crystal  symmetry  case  method  result
C₅H₄Br₂OS₂  C2/c, #15  pressurized to 2 GPa  GLLB-SC  hole mass (harmonic mean over directions) 0.929 m_e
Mg₄ZnTe₅  R-3m, #166  -  PET-MAD-S 1.6 (machine-learned potential)  lowest optical phonon at the zone centre (negative if imaginary) 23.17 cm⁻¹